the reaction NH3* + O* → NH2* + OH* on Sc/Si-terminated ScSi(010) (axes c < a < b) | harmonic transition-state theory on rev-vdW-DF2 (remark: this method missed its lab check on barriers; a lower minimum lies just before the saddle) | 200 °C forward rate constant per site at unit coverages, log10(k/s⁻¹): 9.0 | 300 °C forward rate constant per site at unit coverages, log10(k/s⁻¹): 9.5 | 400 °C forward rate constant per site at unit coverages, log10(k/s⁻¹): 9.8
surface step Ta(CH3)3Cl2* + H* → Ta(CH3)2Cl2* + CH4* on the Si-terminated TaSi2(10-12) surface carrying 13.8 preadsorbed H per nm², periodic surface cell of 1.53 square nanometres | harmonic transition-state theory on optB88-vdW//rev-vdW-DF2 (remark: the same calculation in rev-vdW-DF2 missed its lab check on clean surfaces' barriers; the surface itself rearranges; the layer rearranges into a higher form than its reference, and a lower one may exist; may be too fast, as any rise to the separated fragments isn't counted) | 200 °C forward rate constant per site at unit coverages, log10(k/s⁻¹): -3.1 | 300 °C forward rate constant per site at unit coverages, log10(k/s⁻¹): -0.5 | 400 °C forward rate constant per site at unit coverages, log10(k/s⁻¹): 1.4